tetragonal CaIr2SiP (I4mm, #107) by PET-OMat-S (machine-learned potential) -> frequency of the lowest Γ-point optical mode (negative values denote imaginary frequencies) 93.77 cm^-1
trigonal Ba3Sc2ZrO9 (P-3m1, #164), (11-20) plane strained biaxially by +1.5% by MACE-MPA-0 (machine-learned potential) -> frequency of the lowest Γ-point optical mode (negative values denote imaginary frequencies) 72.35 cm^-1
monoclinic ZrS3 (P21/m, #11), -1% uniaxial strain parallel to [100] by rVV10 -> frequency of the lowest Γ-point optical mode (negative values denote imaginary frequencies) 78.01 cm^-1
In5P4Sb (I-4m2) by PBEsol -> frequency of the lowest Γ-point optical mode (negative values denote imaginary frequencies) 35.80 cm^-1
monoclinic TlCdFBr2 (P21/m, #11) by rVV10 -> frequency of the lowest Γ-point optical mode (negative values denote imaginary frequencies) 34.51 cm^-1
tetragonal TaW2Nb2 (I4/mmm, #139) by PBEsol -> frequency of the lowest Γ-point optical mode (negative values denote imaginary frequencies) 90.51 cm^-1, ab-plane electron-phonon resistivity at 300 K 7.646 micro-ohm cm, 300 K lattice-scattering resistivity along c 10.59 micro-ohm cm, electron-phonon coupling strength λ 0.499, mean free path l_e of conduction electrons at 300 K 8.823 nm
Si4Ge3Sn (R3m) by PET-OMat-S (machine-learned potential) -> frequency of the lowest Γ-point optical mode (negative values denote imaginary frequencies) 43.95 cm^-1
tetragonal BaO2 (I4/mmm, #139), +1.5% uniaxial strain parallel to [110] by PBEsol -> frequency of the lowest Γ-point optical mode (negative values denote imaginary frequencies) 125.7 cm^-1
orthorhombic Sb2O5 (Fdd2, #43), (001) plane strained biaxially by +1% by r2SCAN -> frequency of the lowest Γ-point optical mode (negative values denote imaginary frequencies) 86.40 cm^-1, orientationally averaged electronic relative permittivity ε_r,∞ 3.961, static refractive index n(0) averaged over directions 1.990 [experiment: unstrained Sb2O5 (C2/c): refractive index 2 (at 589 nm)]
rocksalt BaO (Fm-3m, #225), +1% (001) biaxial strain, out-of-plane dimension fixed by PBEsol (remark: doubtful: two programs disagree under PBEsol) -> frequency of the lowest Γ-point optical mode (negative values denote imaginary frequencies) 67.52 cm^-1
alpha-WCl6, 2 GPa by PET-OMAD-S+D3(BJ) (machine-learned potential) -> frequency of the lowest Γ-point optical mode (negative values denote imaginary frequencies) 92.65 cm^-1
tetragonal AgGa2AsSe2 (I-4m2, #119) by r2SCAN -> frequency of the lowest Γ-point optical mode (negative values denote imaginary frequencies) 33.99 cm^-1